{"formula": "MnCo3Ga4", "sg": "P4/mmm", "case": "(112)-oriented surface", "xc": "RPBE", "DFT-RPBE adsorption energy E_ads of N [eV]": 0.28}
{"formula": "Ti9In3O2", "sg": "C2/m", "case": "(001) surface", "xc": "RPBE", "DFT-RPBE adsorption energy E_ads of N [eV]": -2.94}
{"formula": "CrNb3S6", "sg": "P6_322", "case": "(0001)-oriented surface", "xc": "RPBE", "DFT-RPBE adsorption energy E_ads of N [eV]": 0.23}
{"formula": "Sc4SeS2", "sg": "R-3m", "case": "(10-17) surface", "xc": "RPBE", "DFT-RPBE adsorption energy E_ads of N [eV]": -2.73}
{"formula": "Ca2Rh3Zn", "sg": "R-3m", "case": "(0001)-oriented surface", "xc": "RPBE", "DFT-RPBE adsorption energy E_ads of N [eV]": -1.06}
{"formula": "TiNbAl6", "sg": "P4/mmm", "case": "(112)-oriented surface", "xc": "RPBE", "DFT-RPBE adsorption energy E_ads of N [eV]": -1.29}
{"formula": "Y6In3O", "sg": "Cmc2_1", "case": "(001)-oriented surface", "xc": "RPBE", "DFT-RPBE adsorption energy E_ads of N [eV]": -2.74}
{"formula": "Ru5Ir", "sg": "P-62m", "case": "(0001)-oriented surface", "xc": "RPBE", "DFT-RPBE adsorption energy E_ads of N [eV]": -0.94}